DFT results

According to DFT (r2SCAN), LiTi4N4 (space group I4/m) has a volume of 10.5 Å³/atom. According to hybrid DFT (HSE06), orthorhombic NiGeO4 (space group Cmmm) has a calculated band gap of 0.77 eV. According to r2SCAN+U, orthorhombic CuZnTiO4 (space group Imma) has a density of 5.30 g/cm³ and an energy above competing phases of 27 meV/atom. At the DFT (r2SCAN) level, trigonal YGeTaO6 (space group P312) shows a density of 6.66 g/cm³, an energy above competing phases of 66 meV/atom and a cohesive energy of 6.58 eV/atom. According to Boltzmann equation in PET-MAD, on a structure that the potential relaxed and DFT didn't, rhombohedral perovskite lanthanum aluminate (temperature: 300) has a mean lattice thermal conductivity at 300 K by the Boltzmann equation in a learned potential of 11.83 W/(m K), a lattice thermal conductivity in its best direction at 300 K by the Boltzmann equation in a learned potential of 12.92 W/(m K), a lattice thermal conductivity in its worst direction at 300 K by the Boltzmann equation in a learned potential of 11.29 W/(m K), a ratio of the best direction's lattice thermal conductivity to the worst's at 300 K by the Boltzmann equation in a learned potential of 1.14, a mean lattice thermal conductivity with one isotope of each element at 300 K by the Boltzmann equation in a learned potential of 11.84 W/(m K) and a mean width of the phonons, as a share of their frequency, at 300 K by the Boltzmann equation in a learned potential of 2.07 %. As measured, LaAlO3 (R-3c) has a thermal conductivity of 0.32 W/(cm K) (single crystal, substrate at superconducting YBCO bolometer operating temperature). According to Boltzmann equation in PET-MAD, on a structure that the potential relaxed and DFT didn't, rhombohedral Al6WO12 (space group R-3) (temperature: 300) has a share of the lattice thermal conductivity that is tunnelling between modes at 300 K by the Boltzmann equation in a learned potential of 20.25 %, a share of the heat-carrying phonons' scattering that is by four-phonon collisions at 300 K by the Boltzmann equation in a learned potential of 3.2 %, a free path beyond which half of the heat is carried at 300 K by the Boltzmann equation in a learned potential of 16.9 nm, a lattice thermal conductivity along a at 300 K by the Boltzmann equation in a learned potential of 5.29 W/(m K), a lattice thermal conductivity along b at 300 K by the Boltzmann equation in a learned potential of 5.29 W/(m K) and a lattice thermal conductivity along c at 300 K by the Boltzmann equation in a learned potential of 6.64 W/(m K). At the DFT (PBEsol) level, TaW3 (space group P4/mmm) shows a net magnetic moment of 0.00 μB/atom. At the hybrid DFT (HSE06) level, monoclinic LiMgGa2AlTe4 (space group P2_1/c) shows a calculated least direct gap of 0.88 eV and a calculated band gap with spin-orbit coupling of 0.86 eV.